formula & symmetry & system & theory & result \\
\hline
Ge$_5$Se$_3$S$_3$ & Cm & - & HSE06 & calculated band gap 0.0 eV \\
Y5AgZn2 & Fmmm & neutral Y vacancy (15-fold site), 32-atom cell & LDA & density of states within about 0.4 eV of the Fermi level 1.241 states/eV per atom \\